Relaxed structures from a DFT study of interstitial Na at the Te core of the 30° Shockley partial in ZnTe (F-43m)

They can include metastable forms and reference structures, such as a clean host or a free molecule. Learned potentials proposed many of the starting structures, and made any amorphous part.

The defect in the dipole's cell (NaTe288Zn288, charge +3), relaxed in r2SCAN:
577
Lattice="23.1802 -21.2111 1.0321 21.8721 21.2111 -1.1864 0 0 17.2967" pbc="T T T"
Zn 14.386 10.993 -0.459
Zn 29.384 11.047 -0.523
Te 29.381 13.677 -0.479
Te 16.925 6.586 -0.398
Te 24.448 6.618 -0.35
Zn 19.428 7.476 -0.354
Zn 26.925 7.518 -0.411
Te 19.41 10.124 -0.384
Te 26.902 10.154 -0.429
Zn 21.908 11.015 -0.377
Te 14.417 13.657 -0.448
Te 21.924 13.663 -0.351
Zn 16.931 14.532 -0.368
Zn 24.418 14.558 -0.38
Zn 24.521 3.98 -0.268
Te 24.466 17.206 -0.303
Zn 19.508 18.089 -0.263
Te 27.238 -0.451 -0.056
Zn 22.267 0.445 -0.062
Zn 29.672 0.503 -0.074
Te 19.798 -0.46 -0.027
Zn 14.795 0.411 -0.028
Zn 19.933 -3.107 0.122
Zn 27.434 -3.101 0.147
Te 12.389 -0.639 0.051
Te 17.458 -4.01 0.212
Te 32.584 -3.913 0.274
Te 15.031 -7.569 0.408
Zn 32.564 -6.604 0.366
Zn 12.471 -3.243 0.387
Zn 10.001 -6.679 0.594
Zn 35.125 -3.142 0.648
Te 9.982 -4.051 0.66
Te 40.172 -4.022 0.742
Zn 5.085 -3.101 0.827
Te 35.367 -0.454 0.948
Te 42.832 -0.464 0.903
Te 5.201 -0.447 0.959
Zn 40.366 0.448 0.958
Zn 2.735 0.471 1.029
Te 40.551 3.091 1.178
Zn 5.494 3.998 1.261
Zn 35.69 4.09 1.332
Te 35.674 6.7 1.409
Zn 8.086 7.493 1.44
Zn 33.173 0.727 1.546
Te 10.68 3.026 1.499
Te 33.18 3.285 1.598
Zn 30.652 7.575 1.612
Te 30.647 10.197 1.625
Zn 13.182 3.932 1.699
Te 13.152 6.586 1.654
Te 28.189 6.647 1.747
Zn 15.659 7.47 1.75
Te 15.651 10.124 1.714
Zn 25.652 11.033 1.741
Zn 28.145 14.567 1.697
Zn 28.227 4.016 1.822
Te 20.697 6.606 1.817
Zn 23.188 7.497 1.81
Te 23.163 10.14 1.784
Zn 18.157 11.005 1.774
Te 18.179 13.658 1.795
Te 25.658 13.677 1.772
Zn 20.682 14.547 1.816
Te 18.28 3.073 1.868
Te 25.78 3.087 1.905
Zn 20.773 3.963 1.898
Te 20.737 17.198 1.891
Zn 23.236 18.107 1.872
Zn 11.05 0.43 2.007
Te 23.512 -0.452 2.116
Te 30.968 -0.44 2.116
Zn 18.51 0.442 2.091
Zn 25.978 0.452 2.09
Te 16.035 -0.474 2.162
Te 26.152 -18.098 2.272
Zn 21.179 -17.21 2.305
Te 21.185 -3.982 2.294
Te 28.733 -3.963 2.334
Zn 23.671 -3.098 2.271
Te 21.245 -14.567 2.388
Te 28.745 -14.564 2.381
Zn 23.745 -13.674 2.362
Te 23.77 -11.026 2.393
Zn 18.787 -10.155 2.444
Zn 26.271 -10.146 2.402
Te 18.761 -7.514 2.435
Te 26.267 -7.492 2.376
Zn 21.25 -6.629 2.373
Zn 28.771 -6.627 2.421
Zn 16.183 -3.119 2.351
Zn 31.243 -3.116 2.385
Zn 16.309 -13.67 2.486
Te 31.296 -11.053 2.481
Te 16.296 -11.043 2.536
Te 13.727 -4.056 2.539
Zn 33.803 -10.18 2.595
Te 33.825 -7.504 2.551
Zn 13.758 -6.692 2.561
Zn 11.274 -10.165 2.684
Te 11.262 -7.535 2.734
Zn 36.346 -6.67 2.74
Te 36.4 -4 2.813
Zn 8.792 -3.122 2.866
Zn 38.937 -3.133 2.91
Te 6.302 -4.002 2.966
Te 8.826 -0.479 3.065
Te 39.104 -0.47 3.107
Zn 6.401 0.52 3.121
Zn 36.672 0.5 3.133
Zn 44.074 0.454 3.079
Te 1.491 -0.448 3.178
Te 6.757 3.133 3.426
Zn 39.355 4.006 3.358
Te 36.85 3.121 3.467
Zn 9.319 3.979 3.56
Te 9.34 6.627 3.625
Zn 34.425 7.568 3.591
Te 11.88 10.136 3.747
Zn 31.886 4.124 3.779
Te 31.921 6.729 3.758
Zn 11.864 7.468 3.788
Zn 29.387 11.057 3.801
Te 29.388 13.69 3.842
Te 14.509 3.067 3.912
Te 16.934 6.604 3.929
Zn 26.927 7.522 3.913
Te 19.414 10.133 3.94
Te 26.906 10.158 3.895
Zn 14.391 11.003 3.866
Zn 21.912 11.02 3.948
Te 14.42 13.665 3.877
Zn 24.418 14.564 3.943
Te 29.487 3.122 3.99
Zn 17.009 3.961 4.011
Te 24.45 6.619 3.974
Zn 19.436 7.486 3.972
Te 21.925 13.668 3.973
Zn 16.934 14.536 3.958
Te 24.463 17.212 4.019
Te 22.043 3.08 4.077
Zn 24.518 3.979 4.056
Zn 19.511 18.091 4.065
Te 12.372 -0.506 4.292
Te 19.762 -0.455 4.27
Te 27.239 -0.451 4.274
Zn 22.238 0.443 4.251
Zn 14.804 0.461 4.304
Zn 29.674 0.505 4.254
Zn 24.903 -17.202 4.435
Te 24.94 -3.973 4.449
Zn 19.914 -3.098 4.44
Te 22.399 -18.11 4.457
Te 24.987 -14.556 4.519
Zn 27.494 -13.672 4.54
Te 22.504 -7.501 4.539
Zn 25 -6.625 4.531
Te 17.433 -3.992 4.517
Zn 27.435 -3.101 4.473
Te 17.521 -14.569 4.635
Zn 20.018 -13.677 4.563
Te 20.026 -11.034 4.6
Te 27.531 -11.019 4.568
Zn 30.041 -10.151 4.629
Zn 22.523 -10.15 4.559
Te 30.055 -7.483 4.598
Zn 17.498 -6.638 4.592
Te 32.585 -3.911 4.598
Zn 15.038 -10.169 4.703
Te 15.016 -7.535 4.712
Zn 32.565 -6.602 4.688
Zn 12.453 -3.127 4.681
Te 12.536 -11.019 4.828
Zn 10.012 -6.67 4.918
Te 10.001 -4.035 4.997
Zn 35.127 -3.141 4.972
Te 40.174 -4.018 5.069
Zn 5.079 -3.09 5.141
Te 42.837 -0.463 5.237
Te 35.369 -0.454 5.272
Te 5.178 -0.432 5.267
Zn 10.118 0.431 5.308
Zn 40.37 0.446 5.287
Zn 2.716 0.474 5.353
Te 40.553 3.089 5.504
Zn 5.473 4.015 5.574
Te 10.567 3.042 5.727
Zn 35.693 4.093 5.656
Te 35.676 6.704 5.731
Zn 8.072 7.522 5.768
Zn 33.177 0.73 5.87
Te 33.183 3.288 5.922
Zn 30.651 7.578 5.935
Te 30.647 10.2 5.948
Zn 13.13 3.876 5.997
Te 13.123 6.55 5.974
Te 15.643 10.112 6.039
Zn 28.143 14.568 6.019
Zn 28.225 4.016 6.146
Te 20.701 6.609 6.142
Te 28.188 6.648 6.071
Zn 15.636 7.452 6.071
Zn 23.191 7.499 6.134
Te 23.164 10.142 6.108
Zn 18.151 10.998 6.098
Zn 25.653 11.035 6.065
Te 18.178 13.654 6.12
Te 25.657 13.677 6.094
Zn 20.682 14.546 6.141
Te 18.288 3.075 6.197
Te 25.777 3.086 6.229
Zn 20.778 3.967 6.226
Te 20.742 17.198 6.218
Zn 23.243 18.108 6.199
Te 23.49 -0.451 6.435
Te 30.972 -0.439 6.441
Zn 18.514 0.439 6.416
Zn 25.961 0.45 6.412
Te 16.048 -0.468 6.472
Te 26.138 -18.094 6.592
Zn 21.18 -17.211 6.632
Te 21.169 -3.976 6.613
Zn 23.659 -3.096 6.593
Te 21.249 -14.568 6.714
Te 28.737 -14.551 6.708
Zn 23.748 -13.675 6.688
Te 23.774 -11.027 6.718
Zn 26.275 -10.147 6.728
Te 26.27 -7.493 6.701
Zn 21.242 -6.623 6.695
Zn 28.773 -6.627 6.745
Te 28.735 -3.963 6.659
Zn 16.164 -3.118 6.669
Zn 31.246 -3.116 6.709
Zn 16.306 -13.654 6.809
Te 31.291 -11.032 6.809
Zn 18.782 -10.144 6.766
Te 18.749 -7.501 6.756
Te 13.703 -4.023 6.838
Te 16.288 -11.023 6.856
Zn 33.802 -10.169 6.918
Te 33.825 -7.495 6.876
Zn 13.755 -6.655 6.871
Zn 11.275 -10.16 7.007
Te 11.267 -7.531 7.056
Zn 36.348 -6.666 7.065
Te 36.401 -3.997 7.138
Zn 8.782 -3.143 7.192
Zn 38.938 -3.131 7.236
Te 6.292 -4.001 7.284
Te 8.788 -0.483 7.356
Te 39.104 -0.469 7.434
Zn 6.363 0.491 7.45
Zn 44.088 0.452 7.414
Te 1.51 -0.447 7.521
Zn 36.672 0.501 7.458
Te 6.712 3.116 7.745
Zn 39.356 4.007 7.68
Te 36.851 3.122 7.791
Zn 9.245 3.975 7.809
Te 9.325 6.62 7.942
Zn 34.426 7.569 7.914
Zn 31.886 4.125 8.102
Te 31.922 6.73 8.081
Zn 11.848 7.472 8.094
Te 11.875 10.136 8.068
Zn 29.385 11.055 8.125
Te 14.483 3.038 8.222
Te 16.925 6.594 8.248
Zn 26.925 7.521 8.238
Te 26.904 10.158 8.219
Zn 14.39 11 8.189
Te 14.42 13.662 8.202
Te 29.383 13.687 8.164
Te 29.487 3.122 8.313
Zn 16.989 3.95 8.324
Te 24.449 6.617 8.299
Zn 19.431 7.48 8.294
Te 19.412 10.128 8.264
Zn 21.91 11.018 8.271
Te 21.927 13.667 8.297
Zn 16.934 14.534 8.282
Zn 24.422 14.562 8.269
Te 24.473 17.211 8.347
Te 22.044 3.078 8.403
Zn 24.518 3.978 8.382
Zn 19.513 18.09 8.39
Te 12.378 -0.6 8.56
Te 19.744 -0.454 8.609
Te 27.237 -0.453 8.591
Zn 14.771 0.41 8.601
Zn 22.224 0.439 8.581
Zn 29.671 0.504 8.574
Te 22.402 -18.111 8.784
Zn 24.905 -17.202 8.764
Te 24.987 -14.557 8.847
Te 17.418 -3.98 8.843
Te 24.937 -3.975 8.767
Zn 19.904 -3.097 8.765
Zn 27.433 -3.103 8.796
Zn 20.02 -13.677 8.886
Zn 27.492 -13.671 8.873
Te 20.026 -11.032 8.918
Te 27.531 -11.018 8.897
Zn 22.524 -10.15 8.881
Te 22.503 -7.501 8.857
Te 30.055 -7.478 8.926
Zn 17.488 -6.627 8.919
Zn 25 -6.627 8.854
Te 32.586 -3.91 8.924
Te 17.522 -14.567 8.952
Zn 15.032 -10.147 9.026
Zn 30.038 -10.143 8.961
Te 15.001 -7.508 9.036
Zn 32.566 -6.601 9.015
Zn 12.469 -3.145 9.049
Te 12.536 -11.018 9.149
Zn 10.007 -6.68 9.238
Te 10.008 -4.047 9.314
Zn 35.127 -3.14 9.297
Te 40.176 -4.02 9.394
Zn 10.117 0.445 9.435
Zn 5.093 -3.096 9.476
Te 35.367 -0.453 9.595
Te 42.84 -0.464 9.565
Te 5.222 -0.44 9.637
Zn 40.372 0.448 9.613
Zn 2.749 0.468 9.701
Te 40.555 3.091 9.828
Zn 5.475 4.006 9.919
Te 10.552 3.081 10.011
Zn 35.691 4.092 9.979
Te 35.674 6.703 10.054
Zn 8.071 7.514 10.099
Zn 33.173 0.728 10.191
Te 33.181 3.287 10.245
Zn 13.14 3.971 10.272
Te 13.123 6.597 10.299
Zn 30.651 7.576 10.259
Te 30.647 10.198 10.271
Zn 28.155 14.574 10.346
Te 28.189 6.646 10.395
Zn 15.655 7.458 10.396
Te 15.645 10.114 10.364
Te 23.163 10.141 10.432
Zn 18.154 10.999 10.423
Zn 25.653 11.037 10.389
Te 18.179 13.654 10.445
Te 25.665 13.681 10.419
Te 18.28 3.064 10.51
Zn 20.775 3.961 10.548
Zn 28.226 4.016 10.469
Te 20.694 6.604 10.466
Zn 23.186 7.497 10.458
Zn 20.684 14.545 10.465
Te 20.744 17.197 10.542
Zn 23.247 18.104 10.524
Te 25.779 3.085 10.553
Zn 25.968 0.449 10.732
Te 15.994 -0.469 10.847
Te 23.501 -0.454 10.75
Te 30.968 -0.44 10.763
Zn 18.482 0.43 10.76
Te 26.143 -18.098 10.922
Te 21.172 -3.98 10.931
Zn 23.661 -3.099 10.914
Zn 21.184 -17.211 10.959
Te 21.249 -14.568 11.038
Te 28.738 -14.559 11.038
Zn 23.749 -13.676 11.017
Te 23.773 -11.027 11.043
Te 26.268 -7.495 11.026
Zn 21.243 -6.627 11.015
Te 28.733 -3.965 10.984
Zn 16.17 -3.12 11.013
Zn 31.243 -3.117 11.034
Zn 16.306 -13.66 11.126
Te 31.291 -11.039 11.136
Zn 18.783 -10.149 11.085
Zn 26.274 -10.149 11.057
Te 18.751 -7.507 11.07
Zn 28.772 -6.63 11.076
Te 16.29 -11.03 11.166
Zn 33.802 -10.176 11.247
Te 33.825 -7.501 11.202
Zn 13.75 -6.657 11.219
Te 13.703 -4.015 11.211
Na 12.528 0.869 11.212
Zn 11.277 -10.168 11.33
Te 11.265 -7.54 11.377
Zn 36.347 -6.669 11.39
Te 36.4 -3.999 11.462
Zn 8.825 -3.132 11.511
Te 6.325 -3.992 11.614
Zn 38.937 -3.132 11.559
Te 8.99 -0.467 11.657
Zn 44.093 0.453 11.74
Te 1.518 -0.451 11.85
Te 39.101 -0.47 11.755
Zn 6.505 0.463 11.798
Zn 36.669 0.501 11.781
Zn 39.354 4.008 12.004
Te 6.746 3.102 12.07
Te 36.85 3.122 12.114
Zn 9.275 3.968 12.191
Zn 34.424 7.564 12.239
Te 9.334 6.615 12.268
Zn 31.885 4.122 12.426
Te 31.92 6.726 12.405
Te 11.877 10.131 12.398
Zn 29.384 11.048 12.449
Zn 11.851 7.465 12.455
Te 26.902 10.154 12.543
Zn 14.389 10.997 12.517
Te 14.419 13.66 12.526
Te 29.383 13.679 12.493
Te 14.474 3.019 12.558
Te 29.486 3.121 12.637
Zn 17.016 3.932 12.646
Te 16.916 6.577 12.578
Te 24.448 6.616 12.621
Zn 19.424 7.471 12.619
Zn 26.925 7.518 12.561
Te 19.408 10.121 12.589
Zn 21.907 11.014 12.596
Te 21.926 13.663 12.621
Zn 16.933 14.532 12.607
Zn 24.422 14.56 12.592
Te 22.044 3.077 12.725
Zn 24.519 3.978 12.704
Te 24.477 17.209 12.669
Zn 19.511 18.088 12.713
Te 19.776 -0.463 12.914
Te 27.237 -0.452 12.915
Zn 22.248 0.44 12.895
Zn 29.671 0.503 12.898
Te 22.408 -18.111 13.111
Zn 24.915 -17.208 13.098
Te 24.937 -3.974 13.091
Zn 19.919 -3.108 13.089
Zn 27.432 -3.102 13.119
Zn 14.863 0.38 13.105
Te 24.991 -14.561 13.175
Zn 20.016 -13.677 13.209
Zn 27.5 -13.68 13.208
Te 20.023 -11.033 13.241
Te 27.533 -11.026 13.225
Zn 22.52 -10.15 13.205
Te 22.5 -7.501 13.18
Zn 17.499 -6.648 13.239
Zn 24.997 -6.626 13.178
Te 17.44 -4.002 13.165
Te 32.583 -3.914 13.247
Te 17.519 -14.567 13.275
Zn 15.039 -10.181 13.342
Zn 30.044 -10.162 13.297
Te 15.018 -7.551 13.349
Te 30.055 -7.492 13.253
Zn 32.563 -6.606 13.34
Zn 12.493 -3.259 13.441
Te 12.534 -11.025 13.475
Zn 10.011 -6.705 13.563
Te 10.009 -4.077 13.641
Zn 35.125 -3.142 13.621
Te 40.174 -4.021 13.717
Zn 5.099 -3.099 13.797
Te 12.513 -0.669 13.863
Te 35.366 -0.454 13.919
Te 42.832 -0.465 13.882
Te 5.267 -0.449 13.946
Zn 10.105 0.416 13.926
Zn 40.366 0.448 13.933
Zn 2.782 0.463 14.016
Te 40.553 3.091 14.151
Te 10.563 3.027 14.343
Zn 5.511 3.982 14.255
Zn 35.69 4.091 14.304
Te 35.673 6.701 14.38
Zn 33.172 0.727 14.516
Zn 8.096 7.469 14.453
Te 33.18 3.286 14.569
Te 13.122 6.536 14.626
Zn 30.649 7.569 14.583
Te 30.642 10.19 14.597
Zn 13.124 3.864 14.664
Te 28.186 6.644 14.719
Zn 15.634 7.442 14.726
Te 15.641 10.102 14.687
Zn 18.148 10.993 14.747
Zn 25.65 11.03 14.713
Te 25.655 13.672 14.744
Zn 28.144 14.559 14.673
Te 18.287 3.066 14.845
Zn 28.226 4.014 14.793
Te 20.697 6.605 14.789
Zn 23.189 7.496 14.781
Te 23.161 10.138 14.756
Te 18.177 13.649 14.768
Zn 20.681 14.542 14.788
Zn 23.245 18.103 14.845
Te 25.778 3.085 14.876
Zn 20.779 3.965 14.871
Te 20.742 17.194 14.864
Te 23.502 -0.452 15.078
Te 30.968 -0.441 15.087
Zn 18.599 0.443 15.083
Zn 25.97 0.449 15.057
Te 26.166 -18.104 15.249
Zn 23.666 -3.097 15.239
Te 16.153 -0.51 15.21
Zn 21.181 -17.211 15.281
Zn 23.746 -13.675 15.338
Te 26.267 -7.493 15.348
Zn 21.245 -6.629 15.341
Te 21.18 -3.982 15.259
Te 28.732 -3.964 15.306
Zn 16.201 -3.169 15.344
Te 21.245 -14.568 15.361
Te 28.752 -14.578 15.368
Te 23.77 -11.027 15.366
Zn 18.783 -10.153 15.412
Zn 26.271 -10.147 15.378
Te 18.754 -7.511 15.399
Zn 28.771 -6.628 15.395
Zn 31.243 -3.117 15.357
Zn 16.306 -13.664 15.453
Te 31.298 -11.07 15.47
Te 16.29 -11.036 15.497
Te 33.822 -7.505 15.526
Zn 13.775 -6.766 15.547
Zn 33.8 -10.181 15.575
Te 13.766 -4.148 15.555
Zn 11.271 -10.178 15.659
Te 11.262 -7.553 15.712
Zn 36.344 -6.671 15.714
Te 36.398 -4 15.785
Zn 8.778 -3.111 15.795
Te 6.3 -4.014 15.941
Zn 38.935 -3.133 15.882
Te 8.967 -0.526 16.04
Te 1.51 -0.452 16.15
Te 39.098 -0.47 16.078
Zn 6.524 0.422 16.146
Zn 36.667 0.5 16.104
Zn 44.088 0.454 16.051
Zn 39.353 4.006 16.328
Te 6.766 3.067 16.415
Te 36.848 3.121 16.439
Zn 9.324 3.838 16.555
Te 9.358 6.528 16.619
Zn 34.423 7.562 16.565
Te 31.919 6.725 16.731
Te 11.876 10.118 16.718
Zn 31.885 4.121 16.751
Zn 11.858 7.448 16.766
Te 14.477 3.026 16.878
Te 29.486 3.121 16.962
Zn 16.98 3.938 16.975
Te 22.047 3.08 17.051
Te 22.407 -18.111 17.431
Zn 24.914 -17.207 17.413
Te 24.939 -3.973 17.417
Te 24.988 -14.56 17.493
Zn 20.016 -13.678 17.533
Zn 27.495 -13.677 17.519
Te 27.53 -11.022 17.543
Zn 22.52 -10.15 17.529
Te 22.502 -7.501 17.506
Zn 24.998 -6.625 17.501
Te 17.519 -14.569 17.601
Te 20.024 -11.034 17.568
Zn 30.041 -10.154 17.608
Te 30.054 -7.486 17.572
Zn 17.507 -6.655 17.574
Zn 15.044 -10.196 17.683
Te 12.535 -11.027 17.803
